GaAs, Hf-for-Ga substitution, charge 0, spin 1/2, about D2 symmetry, nucleus: Ga with 4 As at 2.44 to 2.45 Å, 8.04 Å from the atom with the most spin, mean of 4 alike | hybrid DFT (HSE06) (remark: the isotropic part lacks core polarization) | gallium-69 contact hyperfine constant 9.94 MHz | b(⁶⁹Ga) (axial hf term, A∥ = a + 2b) 0.36 MHz
monoclinic HfO2 (P21/c), Nb-Lu pair (Nb_Hf–Lu_Hf), energetically preferred configuration in each charge state | HSEsol (remark: not checked against measurements) | P_min (q = 0), lowest principal value of the elastic dipole tensor Pij (P > 0 for expansion) -0.8 eV | P2 (q = 0), elastic dipole tensor eigenvalue with P1 ≤ P2 ≤ P3 (positive for expansion) 1.2 eV | highest principal component of the elastic dipole tensor, P_max (charge state 0, positive for expansion of the host) 3.5 eV
zinc-blende GaP (F-43m), Ag on Ga's site, net spin 3 μB at charge +1 and 2 μB at charge 0 | hybrid DFT (HSE06) (remark: the spin is unsure; such values missed their lab check) | emission FWHM at 0 K for electron capture in charge state +1 0.13 eV
Ta-segregated Ru(0001)/wz-AlN(000-1) coincidence interface, N-terminated, substituting for Ru 1.0 Å from the interface plane, one solute atom per 0.76 nm², matched at 4:3 surface cells, rotated by 30°, AlN strained by 0.5% and 0.5% | DFT (r2SCAN) (remark: not checked against measurements; an idealized interface, with no sites tried inside the AlN) | energy change on moving the solute from a substitutional site in bulk Ru to the segregation site -0.55 eV
gaseous LaH(iPr)2, name: hydridodiisopropyllanthanum | ωB97X-D3(BJ) | La Hirshfeld charge 0.66 e | Hirshfeld net atomic charge of the lone H substituent at the central La -0.30 e | Hirshfeld charge on each isopropyl ligand -0.18 e
H2O2* dissociation to OOH* and H* on the Ir(111) surface with 1.9 preadsorbed EtCp ligands per nm², 1.61 nm² surface supercell | rev-vdW-DF2 (remark: not checked against measurements; an adsorbed state may be short-lived) | reaction energy E_rxn, non-interacting separate adsorbates -0.07 eV
complex of hydrogen with germanium-site phosphorus close to where GeO2 meets (001)-oriented Ge, located in Ge, interface 1 at a distance of 3.6 Å | hybrid DFT (HSE06) (remark: one site in one model; the passivant doesn't stay bonded at the defect) | total spin magnetization in charge state -1 1 μB | Hirshfeld spin moment of the Ge atom carrying the most spin, charge state -1 0.20 μB
theta-Al2O3 (C2/m), Mg on Al's site next to Mg on Al's site, charge +1, spin 3/2, on the Al site with 4 O at a mean 1.77 Å and the Al site with 6 O at a mean 1.93 Å, about C1 symmetry, nucleus: O with 2 Al at 1.82 to 1.92 Å and 1 Mg at 1.93 Å, 2.97 Å from the atom with the most spin | DD-PBE0 on HSE06 geometries | isotropic hyperfine interaction with the oxygen-17 nucleus -24.4 MHz | ¹⁷O dipolar hyperfine coupling T (A∥ = a_iso + 2T) -35.7 MHz | ¹⁷O nuclear quadrupole coupling e²Qq/h -10.7 MHz | Voronoi spin population of the atom 0.670 electrons
HfZrO4 (Pc), C on O's site next to La on Zr's site, polar orthorhombic phase, Hf and Zr in alternate (001) planes, charge 0, spin 1/2, on the O site with 1 Hf and 2 Zr at a mean 2.11 Å, about C1 symmetry, nucleus: O with 1 C at 1.44 Å, 2 Hf at 2.28 to 2.37 Å and 2 Zr at 2.37 to 2.38 Å, 1.44 Å from the atom with the most spin | hybrid DFT (HSE06) | integrated p spin density inside the atomic PAW sphere 0.062 electrons
one Zn atom filling a single Ti vacancy 3.8 Å beneath the Si/Ti-terminated (0001) facet of Ti5Si3 | r²SCAN+rVV10 on rescaled rev-vdW-DF2 geometries (remark: the same calculation in rev-vdW-DF2 missed its lab check on pure metals; the slab may have a lower magnetic state) | Zn_Ti defect formation energy with chemical potentials from solid Zn and solid Ti 1.66 eV
cubic In2O3, Ti-N pair (Ti_In–N_O), charge +1, spin 1/2, on the In site with 6 O at a mean 2.19 Å, about C1 symmetry, nucleus: In with 5 O at 2.14 to 2.22 Å and 1 N at 2.21 Å, 2.21 Å from the atom with the most spin | PBEsol on HSE06 geometries (remark: this charge is never the stable one; the isotropic part lacks core polarization) | isotropic hyperfine coupling constant a_iso for ¹¹⁵In -148 MHz | anisotropic ¹¹⁵In hyperfine interaction constant b (A∥ = a + 2b) -0.80 MHz
a-InGaZnO4 with 6.9 surface OH sites per nm², band of the O-H stretch of OH bonded to Ga (one mode per cell) at the reacting site after the step O-SiH3* + H2O → O-SiH2(OH)* + H2 (earlier: SiH3(NiPr2) binds at O-H and loses NiPr2 as HNiPr2), 1.2 nm² supercell | DFT-PBEsol (remark: not checked against measurements; one small patch, and a learned potential made the glass; the product may have lower forms) | IR band intensity per simulation cell (electric field along the surface normal) 2.5 km/mol
amorphous In-Ga-Zn-O (In:Ga:Zn = 3:2:1), Ga atom (bonded to 5 O; 2.59 Å from the defect) at interstitial H (charge -1; as a hydroxyl; nearest metals Ga at 2.5 Å, Ga at 2.6 Å, Ga at 2.6 Å, In at 2.8 Å and In at 2.8 Å) | DFT (r2SCAN) (remark: not checked against measurements; a learned potential made the glass; it may ionize in a larger cell; metals trap two of the electrons, and in HSE06 such forms are almost never as stable as charge +1; includes a lasting rearrangement of the glass; without the cell's charged background, about 0.2 eV higher per unit of positive charge; with the core hole its sign may differ) | initial-state Ga 1s core-level binding energy shift relative to the Ga average in the defect-free film 0.20 eV | change in the atom's initial-state Ga 1s binding energy on introducing the defect 0.24 eV
gaseous IrCp(thf), name: (cyclopentadienyl)(tetrahydrofuran)iridium | binary-encounter-Bethe (BEB) theory on G0W0 levels//ωB97X-D3(BJ) (remark: not checked against measurements; a ground state's spin is unsure) | σ_ion (total, electron impact, 50 eV) 35.2 Å² | σ_ion (total, electron impact, 70 eV) 36.4 Å² | σ_ion (total, electron impact, 100 eV) 34.9 Å² | σ_ion (total, electron impact, 200 eV) 27.4 Å² | σ_ion (total, electron impact, 500 eV) 15.9 Å² | σ_ion (total, electron impact, 1000 eV) 9.63 Å²
C interstitial near the amorphous HfO2/amorphous InGaZn4O7 interface, 4.3 Å into the amorphous HfO2 from interface 1, bonded to 3 O at charge +4, bonded to 1 Hf + 2 O at charge +2 | hybrid DFT (HSE06) (remark: one site in one model; shallow levels aren't counted; includes a wider rearrangement of the stack) | q for E_VBM ≤ EF ≤ E_CBM in a-InGaZn4O7 4 e
amorphous gallium zinc oxide with an atomic Ga:Zn ratio of 1:1, Ga atom (bonded to 4 O; 3.30 Å from the defect) at an O vacancy holding two H (charge 0; as two H on metals; the missing O was bonded to 2 Ga and 1 Zn; nearest metals Ga at 1.8 Å, Ga at 2.1 Å, Zn at 2.1 Å, Ga at 3.5 Å and Zn at 3.7 Å) | DFT (r2SCAN) (remark: such values missed their lab check; a learned potential made the glass) | ⁷¹Ga C_Q 23.1 MHz | quadrupolar asymmetry 0.47